compound	space group	system	functional	remark	N(E) within ~0.4 eV of EF [states/eV per atom]
LiRhZn	Pm	-	HSE12+SOC	-	0.252
La3 Sc1 Se8 Y3	R-3m	Y_La^0 center, cell size N_atoms = 30	DFT-PBEsol	-	0.501
Mo1 S2 Ta1 Te2	-	isolated sheet	rev-vdW-DF2	-	0.623
As1 Ca1 Ir4 La1 P3	Imm2	-	DFT-r2SCAN	-	0.406
Cr6 La1 S8	R-3	Cl_S center (3-fold site), substituted fraction x = 1/16	DFT-PBEsol	-	0.436
Hf1 In4 Mg3	C2/m	-	MS0	-	0.455
Co1 La1 Ni1	P-6m2	-	vdW-DF2	-	1.290
Ca2 Cu1 O3	Immm	H_O center (next to 1 Cu), 6.67% H doping	r2SCAN+D3(BJ)	-	0.171
Au4 In5 Sn3	Fmm2	V_Au^0 center, cell size N_atoms = 24	SOGGA	doubtful	0.347
W2RuAl5	P4/mmm	Zn substituting for Al (next to 8 Al and 4 W), 1 in 20	r2SCAN+SOC	-	0.535
Cu3 Mg1 Zn9	P-1	V_Zn^0 center (12-fold site), cell size N_atoms = 26	DFT-PBEsol	-	0.243
N8 Ti3 Zr5	P4/mmm	W_Zr center (site 1 of 3), 20% W doping	r2SCAN+SOC	-	0.396
Al4 Ge2 Rh1 Y1	R-3m	-	DFT (LDA)	-	0.273
ThSi2-type YSi2	-	Re_Si center, substituted fraction x = 1/20	DFT-PBEsol	-	0.463
Ga3 Mg1 Y4	P4/mmm	-	DFT-HSE06	-	0.425
Cu1 Ir1 La2 Mg4	Amm2	O_i^0 center, cell size N_atoms = 24	DFT-HSE06	-	0.446